| Compound | Symmetry | System | Theory | Remark | Result |
|---|---|---|---|---|---|
| cyclo[CH(O)CHCHCHCHCH]* → C₆H₆* + O* on Ir(100) | - | - | r2SCAN+rVV10//rev-vdW-DF2 | the same calculation in rev-vdW-DF2 missed its lab check | activation barrier from the adsorbed reactant 0.35 eV |
| Al_Si near the interface of SiO₂ with the polar (0001) and (000-1) faces of 4H-SiC | - | 5.9 Å from interface 1 toward the 4H-SiC bulk, Si face (0001) of 4H-SiC in contact with SiO₂, C-coordinated site, CN = 4 | HSE06 | one site in one model; this method missed its lab check | isotropic C-13 hyperfine coupling of the atom with the most spin (charge state 0) 36.6 MHz |
| Nb on Hf's site in a stack of amorphous HfO₂ between TiN(001) electrodes | - | interface 1, 2.1 Å from the electrode's outermost plane, site bonded to 1 N and 5 O, 8.6×10¹³ /cm² | PBEsol | one site in one model; only its sign was checked against measurements | shift of the electron barrier (positive if the effective work function rises) 0.07 eV |
| the reaction Rh(CH2CHCH2)(CO)2* → Rh(CH2CHCH2)(CO)* + CO* on Si-terminated MnP-type RhSi(011) (axes b < a < c) precovered with 7.6 Cl per nm² | - | 1.58 nm² cell | optB88-vdW//rev-vdW-DF2 | the same calculation in rev-vdW-DF2 missed its lab check on clean surfaces' barriers; the layer rearranges into a higher form than its reference, and a lower one may exist; the clean surface's value is doubtful | energy of the transition state less that on the clean surface, both relative to the gas 1.37 eV |
| hexagonal La2O3 | P-3m1 | Hf on La's site next to Zr on La's site, in its lowest form at each charge | HSE06 | not checked against measurements | lowest principal value of the elastic dipole (positive if it expands the crystal) (charge 0) -13.8 eV; middle principal value of the elastic dipole (positive if it expands the crystal) (charge 0) -3.4 eV; highest principal value of the elastic dipole (positive if it expands the crystal) (charge 0) 0.9 eV |
| first transition state in the aqueous cleavage of the Hf-N bond of Hf(OH)3-NHHf(OH)3 (a cluster model of the oxidised surface of a nitride of Hf) by H2O2 (keeping its O-O bond) | - | 3 further explicit waters, etchant at 1 mol/L, a path on which the metal first binds the new group; at this point: Hf-O forms | B3LYP-D4/C-PCM | - | Hf-N distance (bond to the leaving group) 2.200 Å; magnitude of the imaginary frequency 80 cm-1; Hf-O distance (forming bond) 3.119 Å; angle between the forming bond and the bond to the leaving group 71 degrees |
| gaseous Co(SiClF2)Cl | - | - | PBE0-D3(BJ)//ωB97X-D3(BJ) | a ground state's spin is unsure | energy of the doublet relative to the quartet 38.9 kJ/mol |
| rutile SnO2 | P42/mnm | Cd on Sn's site, charge +1, spin 3/2, about C1 symmetry, nucleus: Sn with 6 O at 2.06 to 2.07 Å, 3.92 Å from the atom with the most spin, mean of 2 alike | HSE06 | the isotropic part lacks core polarization | principal ¹¹⁹Sn hyperfine value (smallest in size) 45.0 MHz; principal ¹¹⁹Sn hyperfine value (middle in size) 47.4 MHz; principal ¹¹⁹Sn hyperfine value (largest in size) 48.0 MHz |